Computed values

TiCu₂Ag₆ (space group #71)
functional: HSEsol
remark: doubtful: it includes the strain energy of another functional's geometry
mixing energy relative to TiCu₈ and TiAg₈ in the I4/mmm structure: 50.38 meV atom⁻¹

TiCu₅Ag₃ (space group #44)
functional: DFT (r2SCAN)
remark: doubtful: the cell and its end members may not have kept one structure
mixing energy relative to TiCu₈ and TiAg₈ in the I4/mmm structure: 91.56 meV atom⁻¹